First-principles data

Compound & System & Functional & Remark & Number of electrons transferred from the defect to the electrode (Bader) & Bader partial charge of N [e] \\
\hline
N on O's site in a stack of monoclinic HfO2(010) between TiN(001) electrodes with 7.5 more O per nm² & mixed Hf/Ti site (1 Hf, 1 Ti), 1.5 Å from the electrode's outermost plane at interface 1, 9.4×10¹³ cm⁻² & DFT (PBEsol) & one site in one model & -0.40 & -1.36 \\